tetragonal Al3Ru2 (#139), O at a vacancy of Ru near Ru on Al's site, replacing one 2a Al atom; PBEsol + defect scattering theory (remark: not checked against measurements); average residual resistivity per at.% over crystal directions, dilute limit: 90.5 μΩ cm per at.%
IrAl (Pm-3m), N at a vacancy of Ir near Ir on Al's site; PBEsol + defect scattering theory (remark: not checked against measurements; spin-orbit coupling would change it); dρ_0/dc (c → 0): 111 μΩ cm per at.%